Task: estimate the GGA-PBEsol result for TiMoPt2Al4 in Pmm2, orthorhombic.
Answer: volume 15.2 A^3/atom

Q: What does PET-OMat-S (machine-learned potential) give for a neutral Sn vacancy in TlSnCl3 in R-3 (30-atom cell, from the pure elements) (remark: doubtful: it includes the strain energy of another functional's geometry)?
A: The E_form is 1.01 eV.

Q: What does rev-vdW-DF2 give for an atomically thin sheet of In7GaSe8 in R3m, rhombohedral (2 monolayers) (remark: doubtful)?
A: The VBM depth below vacuum is 5.82 eV.

Task: estimate the TM result for a (10-10)-oriented surface of Fr3OI in P6_3/mmc, hexagonal (7.0 Å thick film).
Answer: EA 1.67 eV

Q: What does HISS give for the (110) surface of HfRuFeGa in F-43m (8.6 Å film) (remark: doubtful: it includes the strain energy of another functional's geometry)?
A: The surface formation energy is 1.37 J/m2.

Task: estimate the MS-PBEl result for Mg2NiSi in P63/mmc (remark: doubtful: it includes the strain energy of another functional's geometry).
Answer: ΔE_f -0.22 eV atom⁻¹

Task: estimate the r²SCAN result for iron incorporated on the cobalt sublattice (next to 6 Co, 2 Ge and 3 Si) in Co7Ge3Si in P3m1, trigonal (substituted fraction x = 1/21) (remark: doubtful: the cells may differ in a second way, such as a distortion that only some of them made, so their differences needn't come from the stated change).
Answer: ΔE_sub 0.05 eV

Q: What does vdW-DF-C09 give for the (10-10) surface of Rh7Ni2 in P-31m (7.9 Å film)?
A: The density of states within about 0.2 eV of the Fermi energy is 1.862 states/eV per atom, the spin polarisation near the Fermi level is -2.91 % and the maximum spin magnetic moment on a single atom is 0.539 μB.

Task: estimate the HSE result for germanium incorporated on the aluminum sublattice (site 4 of 4) in Ga4Al4As7Sb in Cm, monoclinic (substituted fraction x = 1/8) (remark: doubtful).
Answer: calculated maximum bandgap in the neighbourhood of the Fermi energy 0.422 eV, total spin magnetic moment of the cell 0.001 μB and maximum spin magnetic moment on a single atom 0.000 μB

Task: estimate the PET-MAD-S 1.6 (machine-learned potential) result for the (11-20) surface of Zr4Sb2AsP in P-3m1 (5.7 Å film).
Answer: surface formation energy 1.58 J/m2

Task: estimate the r²SCAN result for manganese incorporated on the magnesium sublattice in MgLaPt2Al2 in P-3m1, trigonal (substituted fraction x = 1/6).
Answer: a-axis length 4.373 Å, c 7.119 Å, average of the 12 shortest interatomic distances from the doping site 2.843 Å and ΔV_atom/V_atom -0.593 %

Task: estimate the r2SCAN+D3(BJ) result for Sb substituting for Bi (site 3 of 3) in Bi3InTe6 in Cm (1 in 9) (remark: doubtful: it includes the strain energy of another functional's geometry).
Answer: ΔE_sub 0.34 eV

Q: What does PET-OMat-S (machine-learned potential) give for neutral hydrogen in an interstitial position in Ga2AlN3 in P-4m2, tetragonal (48-atom supercell, elemental reference states)?
A: The E_form is 1.47 eV.

Q: What does SevenNet-0 (machine-learned potential) give for carbon incorporated on the oxygen sublattice (next to 4 Ca) in calcium pyrotantalate in Fd-3m, cubic (substituted fraction x = 1/28)?
A: The ΔE_sub is 8.26 eV.

Q: What does HSE give for Ti2Ni2CuAl5 in P4/mbm?
A: The density of states within about 0.4 eV of the Fermi energy is 0.291 states/eV per atom.

Task: estimate the r²SCAN result for a (110)-oriented surface of RuPt in P4/nmm, tetragonal (7.6 Å thick film).
Answer: WF 5.29 eV

Q: What does HISS give for a (101) film of CaCl2 (about 14 Å thick, with I for the outermost Cl)?
A: The VBM depth below vacuum is 7.47 eV.

Q: What does r2SCAN+rVV10 give for a (001)-oriented surface of CoPd2 in I4/mmm, tetragonal (5.5 Å thick film)?
A: The WF is 4.73 eV.

Q: What does r²SCAN give for Ir2CoNi in I-4m2, tetragonal?
A: The volume is 12.3 A^3/atom.

Q: What does GGA-PBEsol give for germanium incorporated on the bismuth sublattice in CsNa2Bi in Pmmn, orthorhombic (12.5% Ge-doped)?
A: The density of states within about 0.4 eV of the Fermi energy is 0.446 states/eV per atom.

Task: estimate the rev-vdW-DF2 result for an atomically thin sheet of WMo3ReS10 in Cm, monoclinic (1 layer thick).
Answer: calculated energy band gap 0.00 eV

Q: What does HSE give for CsAu2F7 in C2/c, monoclinic?
A: The ΔE_f is -1.53 eV atom⁻¹.

Task: estimate the HSE result for vanadium incorporated on the hafnium sublattice in Hf2Ti3Si4 in P2_1/c, monoclinic (substituted fraction x = 1/8).
Answer: density of states within about 0.4 eV of the Fermi energy 0.408 states/eV per atom

Task: estimate the HSE result for a neutral tellurium self-interstitial in titanium monotelluride in I4_1md, tetragonal (supercell of 36 atoms).
Answer: calculated energy gap between occupied and unoccupied states 0.077 eV

Task: estimate the r2SCAN+D4 result for the (010) surface of BeHg4Te5 in Cm (8.9 Å film).
Answer: VBM depth below vacuum 5.18 eV

Q: What does r²SCAN give for a neutral germanium vacancy defect in Sr3Al2SnGe in Imm2, orthorhombic (supercell of 35 atoms)?
A: The average nearest-neighbor outward relaxation at the defect site is 0.001 Å and the largest displacement of a host atom is 0.131 Å.

Q: What does PET-OMat-S (machine-learned potential) give for a (101)-oriented surface of Co4Pt3 in I4/mmm, tetragonal (7.9 Å thick film)?
A: The surface formation energy is 2.20 J/m2.

Q: What does r²SCAN give for Zn5S4Te in I-4, tetragonal?
A: The effective mass of electrons is 0.17 mₑ.

Q: What does DFT-LDA give for a neutral Mo vacancy (next to 6 S) in TiMo3S6Se2 in Pmm2 (24-atom cell) (remark: doubtful: the cell, or its vacuum, may be too small for this result)?
A: The density of states within about 0.4 eV of the Fermi energy is 0.214 states/eV per atom.

Task: estimate the HSE result for indium incorporated on the zinc sublattice in Ca3Ni7Zn2 in C2/m, monoclinic (substituted fraction x = 1/6).
Answer: density of states within about 0.4 eV of the Fermi energy 0.437 states/eV per atom

Task: estimate the r²SCAN result for CdTiO3 in Pmc21.
Answer: a-axis length 7.612 Å, length of lattice vector b 5.321 Å and c 5.443 Å

Q: What does GGA-PBEsol give for a (110)-oriented surface of Mn2IrAl in F-43m, cubic (8.3 Å thick film) (remark: doubtful)?
A: The surface formation energy is 2.73 J/m2.